Computed values

clean In₂O₃(111), bixbyite (D5_3) structure, top In atom (originally bonded to 5 O) carrying 3 CH3COO (the surface has 3 H on its O atoms), 1.78 nm² surface cell
functional: r²SCAN+rVV10
remark: a state may be metastable
q_Bader(In): 2.00 e
Q_Bader(ligands, total): -2.17 e
outward displacement of the In atom: 1.40 angstrom
minimum In-surface bond length: 2.05 angstrom
number of surface bonds retained by the In atom: 2